DFT results

## tetragonal Sr3Ru2O7
DFT-r2SCAN results
Fermi-level density of states: 0.18 per eV per atom

## Na2Ni2NpS4 (C2/m)
DFT-r2SCAN results
electron density-of-states effective mass: 3.8 m0
conduction band effective density of states Nc at 300 K: 1.9e+20 cm⁻³
ΔE to next CB (same spin): 0.12 eV
valence-band hole effective mass: 2.7 m0
m*_DOS,h: 4.4 m0
NV (300 K): 2.3e+20 cm⁻³

## SrRhAl9 (P6_3/mmc)
DFT-r2SCAN results
average Bader volume of Sr: 19.6 Å^3
average Bader volume of Rh: 36.7 Å^3
average Bader volume of Al: 16.3 Å^3

## C4H9NO2S (P-1)
r²SCAN+rVV10 results
mean Bader charge on carbon atoms: 0.50 e
mean Bader charge on hydrogen atoms: 0.20 e
mean Bader charge on oxygen atoms: -1.28 e
mean Bader charge on nitrogen atoms: -1.18 e
mean Bader charge on sulfur atoms: -0.06 e

## Sr4TlSn3 (Pmm2)
DFT-r2SCAN results
average Bader volume of Sr: 22.8 Å^3
average Bader volume of Tl: 47.0 Å^3
average Bader volume of Sn: 47.9 Å^3

## Na2CuRhCl6 (R3)
DFT-r2SCAN results
formation energy per atom: -1.3 eV per atom

## Sr2Pa(SH)S4 (Cmc21)
DFT-r2SCAN results
second-order elastic constant C11: 106 GPa
second-order elastic constant C12: 20.2 GPa
second-order elastic constant C13: 24.5 GPa
second-order elastic constant C22: 61.5 GPa
second-order elastic constant C23: 26.3 GPa
second-order elastic constant C33: 56.7 GPa

## Sr3O2(SO4) (Cmc2_1)
DFT-r2SCAN results
me* along c: 0.46 m0
effective electron mass in the a direction: 0.54 m0
electron effective mass along b: 0.56 m0